Task: estimate the r²SCAN result for Lu2Co3Al (space group #166).
Answer: bulk modulus 109 GPa

Task: estimate the r2SCAN+rVV10 result for PrTh3As4 (space group #65).
Answer: bulk modulus 100 GPa

Task: estimate the r²SCAN result for Sc4RhCu3 (space group #47).
Answer: bulk modulus 107 GPa

Task: estimate the r2SCAN+rVV10 result for SnGe2As3 (space group #164).
Answer: bulk modulus 83 GPa

Task: estimate the r²SCAN result for NiPd2 (space group #139).
Answer: bulk modulus 188 GPa

Q: What does r²SCAN give for Ag3PdF6 (space group #14)?
A: The bulk modulus is 64 GPa.

Q: What does r²SCAN give for MoSi2-type Hf2Cu?
A: The bulk modulus is 126 GPa.

Q: What does r2SCAN+rVV10 give for Mg2Pt3In (space group P4/mmm)?
A: The bulk modulus is 150 GPa.

Q: What does r²SCAN give for TlSnS3 (space group #2)?
A: The bulk modulus is 21 GPa.

Q: What does r2SCAN+rVV10 give for Ca3InP3 (space group #62)?
A: The bulk modulus is 54 GPa.

Q: What does r²SCAN give for Gd2NiRu3 (space group P63/mmc)?
A: The bulk modulus is 158 GPa.

Task: estimate the r²SCAN result for NiAg40Au15 (space group #1).
Answer: bulk modulus 116 GPa

Task: estimate the r2SCAN+rVV10 result for Sr6Zn2O (space group #14).
Answer: bulk modulus 23 GPa

Q: What does r2SCAN+rVV10 give for Li4GaF7 (space group #2)?
A: The bulk modulus is 53 GPa.

Task: estimate the r²SCAN result for Ba3Ir2O7 (space group #139).
Answer: bulk modulus 140 GPa

Task: estimate the r²SCAN result for Ba2ZnGa (space group #11).
Answer: bulk modulus 24 GPa